Simulation summary

crystal & method & Pt-Cl distance to the leaving ligand in the reactant [Å] & total Wiberg-Mayer bond order to the leaving ligand & relaxed force constant of the bond that breaks [N/m] & Bader charge on the leaving ligand in the reactant [e] & electronic dissociation energy to unrelaxed fragments [kJ/mol] \\
\hline
gas-phase reaction PtCl2(PMe3)2 → PtCl(PMe3)2 + Cl & PBE0-D3(BJ) & 2.309 & 0.49 & 201 & -0.54 & 419 \\